Computed values

Crystal & System & Theory & Result \\
\hline
w-aluminium nitride & nearest-neighbor N$_\text{i}$–Sc$_\text{Al}$ pair, charge +2, spin 1/2, about Cs symmetry, nucleus: N with 4 Al at 1.83 to 1.91 Å, 2.91 Å from the atom with the most spin, mean of 2 alike & DD-PBE0 on HSE06 geometries & isotropic hyperfine parameter A$_{iso}$ of ¹⁴N 2.11 MHz; ¹⁴N dipolar HFCC A$_{dip}$ (A∥ = A$_{iso}$ + 2A_dip) 0.67 MHz; ¹⁴N NQCC 0.29 MHz; local spin population from Voronoi analysis 0.010 electrons \\
CuAu-ordered Ga$_{0.5}$Al$_{0.5}$As & Nb$_\text{Ga}$, an ordered alloy & DD-RSH-CAM & closest niobium–arsenic distance, charge state -1 2.53 angstrom; off-center displacement of Nb (charge state -1) 0.05 angstrom \\